Q: What does PBEsol give for the band of the O-H stretch of OH bonded to Si (the lower in wavenumber of 2 such; one mode per cell) at the reacting site after the step Zn-O-H* + HfCl4 → Zn-O-HfCl3* + HCl (earlier: ZnMe2 binds at O-H and loses Me as CH4, then H2O replaces the grafted group's Me with OH, releasing CH4) on α-cristobalite SiO2(101) with 4.9 single silanols per nm² (1.6 nm² cell) (remark: the product may have lower forms)?
A: The avg. bond length (stretching bonds) is 0.978 Å.

Q: What does PBEsol give for the band of the antisymmetric Si-N stretch of NH bonded to two Si (one mode per cell) at the reacting site after the step N-H* + SiCl4 → N-SiCl3* + HCl on β-Si₃N₄(0001) with 6.0 NH₂/nm² and 6.0 NH/nm² (1.5 nm² cell) (remark: the product may have lower forms)?
A: The avg. bond length (stretching bonds) is 1.690 Å.

Q: What does rev-vdW-DF2 give for the band of the Hf-Cl stretch of Cl bonded to Hf (one mode per cell) at the reacting site after the step O-H* + (O)2HfCl2* → (O)3HfCl* + HCl (earlier: HfCl4 binds at O-H and loses Cl as HCl, then the grafted group loses Cl as HCl to another O-H; one surface proton had also moved) on hydroxylated m-HfO₂(001) surface at a bridging OH coverage of 7.6 nm⁻² (1.1 nm² cell) (remark: the product may have lower forms)?
A: The avg. bond length (stretching bonds) is 2.366 Å.

Task: estimate the rev-vdW-DF2 result for the band of the antisymmetric Ge-H stretch of GeH3 bonded to Ge (one mode per cell) at the reacting site after the step Ge2H6(g) → GeH3* + GeH3* (at two bonded surface atoms (bare Si and bare Ge)) on Si(110) covered with hydrogen except at the reacting site (1.3 nm² cell) (remark: the product may have lower forms).
Answer: avg. bond length (stretching bonds) 1.544 Å